DFT results

According to PBE+D3(BJ), ordered Ge₀.₅Si₀.₅O₂ (P2₁) has a mean electron mass of 0.59 m_e.
At the MACE-MPA-0 (machine-learned potential) level, CdHgPBr (Pmm2) (+1.5% uniaxial strain along [010]) shows an energy relative to the unstrained cell of 1.414 meV/atom and a uniaxial stress, positive in tension of 0.988 GPa.
According to optB88-vdW, ordered PbZr₀.₅Hf₀.₅O₃ (Pmm2) (remark: doubtful) has a hole mass (harmonic mean over directions) of 0.596 m_e.
According to PET-OMAD-S (machine-learned potential), Nb3AsP2 (C2) has a volume of 16 Å³/atom.
At the DFT (r2SCAN) level, a nanosheet of molybdenum trioxide (MoO₃) (-1% in-plane biaxial strain) shows an energy relative to the unstrained cell of 2.330 meV/atom and a mean in-plane stress, positive in tension of -1.823 N/m.
According to EAM (force field), Co₃Ag₂Cu (P3m1) ((0001)-plane biaxial strain: -1.6%) has a volume of 13 Å³/atom.
According to rev-vdW-DF2, Sn₂ZnO₃ (C2/m) has a calculated smallest direct gap of 1.699 eV.
According to rev-vdW-DF2, CdSn₂CuO₄ (P4mm) (at 1 GPa) has a lattice constant a of 3.881 Å, a lattice constant c of 8.406 Å, a density of 6.261 g/cm³ and a mean distance to the nearest neighbour of 2.133 Å.